DFT results

Crystal & Symmetry & Functional & Result \\
\hline
Pb(HF)$_{2}$(AsF$_{6}$)$_{2}$ & P$\bar{1}$, no. 2 & HSE06 & calculated bandgap 7.32 eV \\
LaAg$_{2}$MnCl$_{8}$ (lanthanum silver manganese chloride) & P$\bar{1}$, no. 2 & r2SCAN+U+rVV10 & convex hull distance ΔE$_{hull}$ 95 meV/atom; mass density 3.90 g cm⁻³ \\